defect chalcopyrite HgGa₂Se₄, [001] axis strained by +1.5%, remaining dimensions unchanged / PBEsol (remark: doubtful) / relative permittivity εr (electronic contribution, averaged over directions): 9.000 / n_avg (long-wavelength limit, mean over directions): 3.000
ordered Hg₀.₂₅Zn₀.₇₅S [P3m1], +1.5% biaxial strain parallel to (0001), zero out-of-plane strain / PBE (remark: doubtful) / relative permittivity εr (electronic contribution, averaged over directions): 6.949 / n_avg (long-wavelength limit, mean over directions): 2.636